Calculated properties

## orthorhombic In3Sc2YN6 in No. 47, Si at the N position (Si_{N}) (next to 4 In and 2 Sc), 1 in 24
r²SCAN+D3(BJ) results
remark: doubtful: it includes the strain energy of another functional's geometry
substitution energy E_sub: 5.33 eV

## layered NbLiO2, Cd at the Nb position (Cd_{Nb}), 1 in 8
vdW-DF2 results
remark: doubtful: it includes the strain energy of another functional's geometry
substitution energy E_sub: 5.81 eV

## monoclinic IrBaO3 in No. 15, Br at the O position (Br_{O}) (site 5 of 5), 1 in 18
SevenNet-0 (machine-learned potential) results
substitution energy E_sub: 2.06 eV

## MoCu3Te4 in P-43m, I substituting for Te, 1 in 16
DFT (PBEsol) results
substitution energy E_sub: 0.54 eV